DFT results

HSE06 run on paraguanajuatite (Bi2Se3), Er-for-Bi substitution (Er_Bi) finished: distance from the Er atom to its nearest neighbour, Se (charge 0) = 2.85 Å, displacement of the Er atom from the lattice site (charge 0) = 0.15 Å